{"formula": "W₂Mo₅", "case": "film with its surfaces parallel to the (0001) planes, ~13 Å slab cut parallel to {111} of the cubic parent structure, with Ta occupying the outermost Mo sites", "xc": "PBE", "D(E) averaged from about 0.2 eV below to about 0.2 eV above EF [states/eV per atom]": 0.789}